Calculated properties

XeF2 adsorbate on a bare m-HfO2(001) slab, coverage 0.95 per nm², reacted: split into Xe (on Hf) and 2 × F (on Hf), 2 Xe-F bonds opened; HSE06-D3//r2SCAN+rVV10 (remark: not checked against measurements; the surface is metastable, as it has a lower form; other products may be lower); reactive adsorption energy E_ads vs. gas-phase adsorbate (more negative = stronger binding) -4.66 eV
Zr(NEtMe)4 adsorbed on β-Si3N4(0001) with 6.0 OH and 6.0 NH per nm², coverage 0.67 per nm², reacted: ZrC12H33N4 (with H from the surface, on O); HSE06-D3//r2SCAN+rVV10 (remark: not checked against measurements; the surface is metastable, as it has a lower form; other products may be lower); reactive adsorption energy E_ads vs. gas-phase adsorbate (more negative = stronger binding) -2.06 eV
InMe3 adsorbed on GaAs(100)-(2×2), ending in As-S pairs, coverage 0.78 per nm², reacted: split into InC2H6 (on As and S) and CH3 (on As), 1 In-C bond opened; ωB97M-V//r2SCAN+rVV10 (remark: not checked against measurements; other products may be lower); reactive adsorption energy E_ads vs. gas-phase adsorbate (more negative = stronger binding) -1.99 eV